{"formula": "tetragonal Al2Ni3V", "sg": "P4/mmm, no. 123", "xc": "r²SCAN", "permittivity at 633 nm (ε1)": 2.7, "permittivity at 633 nm (ε2)": 15}
{"formula": "monoclinic C8H5FeNO2S", "sg": "P2_1/m, no. 11", "xc": "r2SCAN+rVV10", "formation energy [eV/atom]": -0.14}
{"formula": "WRhPt2", "sg": "Pmmn", "xc": "r²SCAN", "states at Fermi level with spin-orbit coupling [per eV per atom]": 0.73, "cohesive energy with spin-orbit coupling [eV/atom]": 6.08}
{"formula": "orthorhombic Mg6CaBa5", "sg": "Immm, no. 71", "xc": "r²SCAN", "volume [Å³/atom]": 40.0}
{"formula": "monoclinic ScCa2LiTe4", "sg": "P2/m, no. 10", "xc": "r2SCAN+rVV10", "hole mass (along b) [m_e]": 0.40, "hole mass (at 2° from a) [m_e]": 0.49, "hole mass (at 2° from the normal to the ab plane) [m_e]": 0.92}
{"formula": "monoclinic Sc4GeSeS2", "sg": "P2/m, no. 10", "xc": "r²SCAN", "elastic constant (C46) [GPa]": 18.9}
{"formula": "orthorhombic Sn4Pd4Sr3", "sg": "Immm, no. 71", "xc": "r²SCAN", "plasma frequency [eV]": 3.85, "rms Fermi velocity [×10⁵ m/s]": 5.77, "resistivity times mean free path [×10⁻¹⁶ Ω m²]": 20.2, "lowest plasma frequency [eV]": 2.38, "highest plasma frequency [eV]": 4.71, "resistivity times mean free path along best axis [×10⁻¹⁶ Ω m²]": 13.9}
{"formula": "tetragonal Ni2LaGe2", "sg": "I4/mmm, no. 139", "xc": "r²SCAN", "plasma frequency [eV]": 4.57, "rms Fermi velocity [×10⁵ m/s]": 4.18, "resistivity times mean free path [×10⁻¹⁶ Ω m²]": 11.3, "lowest plasma frequency [eV]": 4.26, "highest plasma frequency [eV]": 5.12, "resistivity times mean free path along best axis [×10⁻¹⁶ Ω m²]": 10.0}
{"formula": "monoclinic GaLiNa2F6", "sg": "P2_1/c, no. 14", "xc": "HSE06", "computed band gap [eV]": 8.97}
{"formula": "monoclinic NpAgTl2Cl8", "sg": "P2/m, no. 10", "xc": "r2SCAN+U", "nearest neighbours (Ag–Cl) [Å]": 2.39, "nearest neighbours (Np–Cl) [Å]": 2.61, "nearest neighbours (Tl–Cl) [Å]": 3.06}
{"formula": "triclinic Sn4SrTe6", "sg": "P1, no. 1", "xc": "r2SCAN+rVV10", "volume [Å³/atom]": 34.8}
{"formula": "orthorhombic ZnSr2O3", "sg": "Immm, no. 71", "xc": "r²SCAN", "r2SCAN gap without the coupling [eV]": 1.45}
{"formula": "PbV2O6", "sg": "Pnma", "xc": "r²SCAN", "volume [Å³/atom]": 12.7}
{"formula": "Hf2Au6In", "sg": "C2/m", "xc": "r²SCAN", "unscreened plasma energy of free electrons [eV]": 3.90, "least unscreened plasma energy over polarisations [eV]": 3.15, "lowest plasmon [eV]": 11.75, "sunlight absorbed by an opaque piece [%]": 44, "daylight through a 10 nm film [%]": 22, "width of hyperbolic range [eV]": 0.00}
{"formula": "orthorhombic CoPbBr4", "sg": "Cmcm, no. 63", "xc": "r2SCAN+U+rVV10 shifted to the HSE06 gap", "refractive index at 589 nm (along a)": 2.07, "refractive index at 589 nm (along b)": 2.14, "refractive index at 589 nm (along c)": 2.17}
{"formula": "Fe3Ni4", "sg": "I4/mmm", "xc": "r²SCAN", "remark": "elastically unstable", "elastic constant (C11) [GPa]": 172, "elastic constant (C12) [GPa]": 258, "elastic constant (C13) [GPa]": 175, "elastic constant (C33) [GPa]": 209, "elastic constant (C44) [GPa]": 129, "elastic constant (C66) [GPa]": 153}